Ti3W2O11Cl2 (P-1) by r2SCAN+rVV10 -> magnetization M 0.00 μ_B/atom